First-principles data

Crystal	Case	Method	Remark	Ga 2p XPS binding energy shift vs. the mean over Ga atoms in the defect-free film [eV]
a-InGaZnO4 at a low density of 4.75 g/cm³	Ga atom (neighbours O at 1.92, 1.94, 1.99 and 1.99 Å; H at 1.66 Å; nearest metal Zn at 2.71 Å; 1.66 Å from the defect) at an O vacancy holding one H (charge -1; as H on metal; the missing O was bonded to 1 In, 1 Ga and 2 Zn; nearest metals Zn at 1.7 Å, Ga at 2.0 Å, Zn at 2.3 Å, In at 2.5 Å and Zn at 3.2 Å)	r²SCAN ΔSCF	not checked against measurements; a learned potential made the glass; it may ionize in a larger cell; metals trap two of the electrons, and in HSE06 such forms are almost never as stable as charge +1; without the cell's charged background, about 0.2 eV higher per unit of positive charge	-0.17
amorphous Ga2O3	Ga atom (neighbours O at 1.80, 1.87, 1.89 and 1.90 Å; nearest metal Ga at 2.94 Å; 2.37 Å from the defect) at interstitial H (charge +1; as a hydroxyl; nearest metals Ga at 2.4 Å, Ga at 2.6 Å, Ga at 2.6 Å, Ga at 3.1 Å and Ga at 3.4 Å)	HSE06 ΔSCF on r²SCAN geometries	not checked against measurements; a learned potential made the glass; includes a lasting rearrangement of the glass; without the cell's charged background, about 0.2 eV higher per unit of positive charge	0.44